Computed values

| compound | symmetry | system | method | thermoelectric power for 10¹⁹ electrons/cm³ at 900 K in the DOS scattering model [μV/K] | S (p = 10¹⁹ cm⁻³, T = 900 K, 1/τ ∝ DOS) [μV/K] |
|---|---|---|---|---|---|
| CuAu3Ga2Al2Te8 | P-4 | temperature: 900, bands: hse06, doping: 19 | Boltzmann transport with scattering in proportion to the density of states (r2SCAN's bands fitted to HSE06's, with spin-orbit coupling) | -86 | 286 |
| SrMo5O8 | #14 | temperature: 900, bands: hse06, doping: 19 | Boltzmann transport with scattering in proportion to the density of states (r2SCAN's bands fitted to HSE06's, with spin-orbit coupling) | -347 | -247 |